| compound | system | theory | remark | result |
|---|---|---|---|---|
| gaseous YCl2 | - | ωB97X-D3(BJ) | - | electric dipole moment 2.83 D |
| an isolated pair of neutral Cu and Sn atoms | lowest electronic state found, positive if the Sn end is positive | scalar-relativistic r2SCAN | - | dipole moment at R = 2.2 Å -0.72 D |
| isolated Ta⁰–Ir⁰ atom pair | lowest electronic state found, positive when Ir carries the partial positive charge | scalar-relativistic r2SCAN | - | dipole moment at R = 1 Å -3.12 D; dipole moment at R = 1.1 Å -3.12 D; dipole moment at R = 1.2 Å -1.67 D; dipole moment at R = 1.3 Å -1.64 D; dipole moment at R = 1.4 Å -0.34 D; dipole moment at R = 1.5 Å -0.68 D |
| gaseous InH3(C2H4) | - | PBE0-D3(BJ) | - | molecular dipole moment 2.28 D; HOMO level -7.73 eV; calculated E<sub>gap</sub> (HOMO-LUMO) 6.67 eV; E<sub>ZPE</sub> 185.4 kJ/mol; molar entropy under standard conditions of pressure, 298 K 338 J/(mol K); harmonic frequency of the mode with the highest IR intensity 1786 cm^-1 |
| gaseous BiH2 | - | PBE0-D3(BJ) | - | molecular dipole moment 0.89 D; HOMO level -6.08 eV; calculated E<sub>gap</sub> (HOMO-LUMO) 3.09 eV; E<sub>ZPE</sub> 26.5 kJ/mol; molar entropy under standard conditions of pressure, 298 K 243 J/(mol K); harmonic frequency of the mode with the highest IR intensity 1827 cm^-1 |
| isolated F⁰–Y⁰ atom pair | lowest electronic state found, positive when Y carries the partial positive charge | scalar-relativistic r2SCAN | - | dipole moment at R = 0.45 Å 3.15 D; dipole moment at R = 0.5 Å 3.08 D; dipole moment at R = 0.6 Å 2.19 D; dipole moment at R = 0.7 Å 0.15 D; dipole moment at R = 0.8 Å -2.28 D; dipole moment at R = 0.9 Å -2.97 D |
| gaseous CoHCl(CO)2(NO) | - | ωB97X-D3(BJ) | spin-contaminated | electric dipole moment 3.93 D |
| gaseous IrI4 | name: iridium tetraiodide | ωB97M-V without VV10//ωB97X-D3(BJ) | - | electric dipole moment 0.31 D |
| isolated Li⁰–Cd⁰ atom pair | lowest electronic state found, positive when Cd carries the partial positive charge | scalar-relativistic r2SCAN | - | dipole moment at R = 1.4 Å -2.45 D; dipole moment at R = 1.5 Å -2.42 D; dipole moment at R = 1.6 Å -2.41 D; dipole moment at R = 1.8 Å -2.45 D; dipole moment at R = 2 Å -0.12 D; dipole moment at R = 2.2 Å -0.54 D |
| gaseous RuO2(OHCH2O)(OH) | - | ωB97X-D3(BJ) | - | electric dipole moment 3.12 D |
| gaseous MoCpMe | name: (cyclopentadienyl)(methyl)molybdenum | ωB97M-V without VV10//ωB97X-D3(BJ) | - | electric dipole moment 1.49 D |
| gaseous PEt3 | name: triethylphosphine | ωB97M-V without VV10//ωB97X-D3(BJ) | - | electric dipole moment 1.24 D |